Ag2HgGeTe2Se2 [C2]; DFT-HSE06; calculated VBM–CBM gap: 0.58 eV